First-principles data

| Crystal | System | Theory | Remark | Desorption energy of the gaseous product [eV] |
|---|---|---|---|---|
| (101)-oriented alpha-cristobalite SiO2 with a silanol number of 4.9 OH/nm2 (all single silanols) | reaction O-SiH(NMe2)2* + H2O → O-Si(NMe2)2(OH)* + H2 (co-reactant's ligand exchange; following O-H* + SiH(NMe2)3 → O-SiH(NMe2)2* + HNMe2; the grafted Si is bonded to one O of the surface), A_cell = 1.63 nm² | rev-vdW-DF2//r2SCAN+rVV10 | not checked against measurements; includes a rearrangement after desorption | -0.47 |
| (2×1)-reconstructed Si(100) carrying one Br on every dimer atom | etch step (*Si)2SiBr2 → the surface without it + SiBr2(g) (SiBr2 leaving; once the site has reacted with 1 Br2), 1.18 nm² slab cell | rev-vdW-DF2//r2SCAN+rVV10 | r2SCAN+rVV10 missed its lab check on desorption; includes the strain of a crowded layer; one ligand starts as a bridge to another atom; other bonds change too | 0.37 |
| α-Al2O3(0001) bearing 15.3 bridging OH per nm² (hydroxylated) | reaction O-H* + SnMe(NMe2)3 → O-SnMe(NMe2)2* + HNMe2 (first ligand exchange), A_cell = 1.37 nm² | r2SCAN+rVV10 | not checked against measurements; includes a rearrangement after desorption; other bonds change too | -0.90 |
| (110) face of rutile TiO2 without adsorbates | etch step *Ti + *OH + HF(g) → *Ti-F + H2O(g) (HF turning OH into H2O; once the site has reacted with 1 HF), 1.15 nm² slab cell | rev-vdW-DF2//r2SCAN+rVV10 | not checked against measurements; a better way to the gas may need less; sensitive to the slab's thickness | 1.49 |